LaInO (lanthanum indium oxide) (P4/nmm, No. 129) by r²SCAN+rVV10 => modulus of rigidity (G) 16 GPa, Young's modulus E 44 GPa
BaCaFeN2 (barium calcium iron nitride) (C2/m, No. 12) by Boltzmann equation in r²SCAN => r2SCAN coherence fraction κ_C/(κ_P + κ_C) at room temperature 1.91 %, average frequency-normalised phonon broadening at room temperature at the r2SCAN level 1.9 %
ordered ZnTe0.25Se0.5S0.25 (I-42m, No. 121) by r²SCAN+rVV10 => modulus of rigidity (G) 30 GPa, Young's modulus E 78 GPa
HfSe2S (P21/m, No. 11) by r²SCAN+rVV10 => formation energy per atom -1.27 eV per atom
Sc2OSe2 (C2/m, No. 12) by DFT-r2SCAN => aa component of the lattice thermal conductivity tensor at room temperature (BTE with r2SCAN force constants) 5.95 W/(m K), lattice contribution to the thermal conductivity along b at room temperature (Boltzmann transport, r2SCAN meta-GGA) 10.74 W/(m K), κ_L along c at room temperature (r2SCAN-BTE) 4.29 W/(m K), phonon mean free path at which the normalized cumulative κ_L reaches 0.5 (BTE with r2SCAN, T = 300 K) 35.1 nm, κ_L (avg., isotopically pure, 300 K, r2SCAN-BTE) 7.29 W/(m K), τ_4ph⁻¹/τ_tot⁻¹ for heat-carrying modes (r2SCAN-BTE, T = 300 K) 7.4 %
MnTeO3 (manganese(II) tellurite) (Pnma, No. 62) by r²SCAN+U => phonon mean free path at 50% cumulative lattice thermal conductivity at room temperature (BTE, r2SCAN+U) 12.8 nm, relative weight of four-phonon processes in the scattering of heat-conducting phonons at room temperature (r2SCAN+U Boltzmann transport) 8.3 %
Ca2SBr2 (P-3m1, No. 164) by HSE06+D3 => calculated lowest direct bandgap 5.25 eV, calculated E_g^SOC 4.34 eV, volumetric mass density 3.33 g/cm³, decomposition energy ΔE_d (compound minus competing phases) 14 meV atom⁻¹
V2O5 (divanadium pentoxide) (C2/m, No. 12) by r²SCAN+D4 => maximum M_2 (longitudinal acoustic mode) 90.89 10⁻¹⁵ s³/kg, max. Brillouin FOM (n⁷p²/ρv) 1441.6 10⁻⁹ m² s/kg, dn_avg/dP 36.31 10⁻³ per GPa, max. stress optical coefficient (SOC) 25.9 per TPa
V6Mo intermetallic (R-3, No. 148), (32-51) facet by DFT-r2SCAN => work function 4.31 eV
TmMn6Sn6 (P6/mmm), (0001) surface by DFT-r2SCAN => surface energy γ 0.83 J/m2
BaMg2(AsO4)2 (R-3, No. 148) by DFT-r2SCAN => incompressibility 65 GPa
La5In2 intermetallic (Ibam, No. 72) by r²SCAN+rVV10 => middle principal plasma frequency normalised by the highest 0.65, solar absorptance of a flat surface 36 %, luminous transmittance in daylight (10 nm film) 22 %, −ε′/ε″ (1550 nm) 0.14, power reflection coefficient at 1550 nm 71 %, absolute reflectance anisotropy between polarizations at 1550 nm 6 points